Computed values

## B6 Nb1 Ti4 [Cmmm, orthorhombic]
DFT (r2SCAN) results
absorptive part ε2 of the interband dielectric function averaged from 800 to 2500 nm: 29

## Al1 B1 Ni3 [P63/mmc, hexagonal]
DFT (r2SCAN) results
absorptive part ε2 of the interband dielectric function averaged from 800 to 2500 nm: 34